compound & symmetry & functional & formation enthalpy [eV/atom] & experiment \\
\hline
Rb2ZrF6 & P-3m1 & r²SCAN & -3.68 & - \\
delta-TaN & No. 225 & r2SCAN0 & -0.94 & TaN (hexagonal): formation enthalpy = -251 kJ/mol, or -1.3 eV/atom (298 K) \\
Ge1 Li4 S4 & No. 62 & LAK & -1.23 & - \\
orthorhombic BaI2 & Pnma & r2SCAN0 & -2.21 & formation enthalpy = -602 kJ/mol (298 K) \\